Simulation summary

At the LAK with a full core hole on r2SCAN geometries level, an O atom (of a hydroxyl; neighbours Zn at 1.94 Å (which has 4 O), Zn at 1.97 Å (4 O), Zn at 2.40 Å (4 O); H at 1.014 Å; 1.01 Å from the defect) at interstitial H (charge +1; as a hydroxyl; nearest metals Zn at 2.3 Å, Zn at 2.4 Å, Zn at 2.5 Å, Zn at 2.6 Å and Zn at 3.1 Å) in indium zinc oxide (amorphous, 1 In per 5 Zn) (remark: such values missed their lab check; a learned potential made the glass) shows a chemical shift of the O K absorption edge onset vs. the same atom with the defect absent of 1.31 eV and an O K-edge absorption centroid shift relative to the same atom without the defect of 0.92 eV. According to LAK with a full core hole on r2SCAN geometries, the O atom (of those within 4 Å) whose 1s level changes most at an O vacancy (charge +2) in amorphous Ga-Zn oxide (Ga:Zn = 2:1) (remark: such values missed their lab check; a learned potential made the glass; some sites include a lasting rearrangement of the glass) has a shift of the O K-edge absorption onset relative to the same atom without the defect, mean over the 9 sites bonded to 3 Ga of 0.26 eV, a mean shift of the O K-edge absorption onset for the 3 sites coordinated by 3 Ga and 1 Zn, relative to the same atom in the defect-free structure of -0.62 eV, a mean shift of the O K-edge absorption onset for the 3 sites coordinated by 1 Ga and 3 Zn, relative to the same atom in the defect-free structure of 0.09 eV, a mean O K-edge XAS centroid shift over 34 sites, relative to the same atom in the defect-free structure of -0.16 eV, a shift in the centre of gravity of the O K-edge absorption with respect to the same atom in the absence of the defect, minimum across 34 sites of -0.99 eV and an O K-edge XANES centroid shift vs. the same atom without the defect (max of 34 sites) of 0.62 eV. According to r2SCAN with half a core hole, an O atom (neighbours Ga at 1.92 Å (which has 4 O), Zn at 1.96 Å (4 O), Zn at 2.03 Å (3 O), Zn at 2.15 Å (5 O); 2.89 Å from the defect) at an O vacancy (charge 0; the missing O was bonded to 1 Ga and 2 Zn; nearest metals Ga at 1.5 Å, Zn at 1.7 Å, Zn at 2.2 Å, Zn at 3.1 Å and Zn at 3.2 Å) in amorphous mixed oxide of indium, gallium and zinc in the atomic proportions 1:1:4 (remark: such values missed their lab check; a learned potential made the glass) has a chemical shift of the O K absorption edge onset vs. the same atom with the defect absent of -0.48 eV and an O K-edge absorption centroid shift relative to the same atom without the defect of 0.06 eV. According to r2SCAN with a full core hole, an O atom (neighbours Ga at 1.88 Å (which has 4 O), Zn at 1.94 Å (4 O), Zn at 2.05 Å (4 O), Zn at 2.27 Å (4 O); 2.79 Å from the defect) at an O vacancy (charge +2; the missing O was bonded to 4 Zn; nearest metals Zn at 2.1 Å, Zn at 2.6 Å, Zn at 2.7 Å, Zn at 2.8 Å and Zn at 3.4 Å) in gallium zinc oxide (amorphous, 1 Ga per 5 Zn) (remark: such values missed their lab check; a learned potential made the glass) has a chemical shift of the O K absorption edge onset vs. the same atom with the defect absent of -0.23 eV and an O K-edge absorption centroid shift relative to the same atom without the defect of 0.15 eV.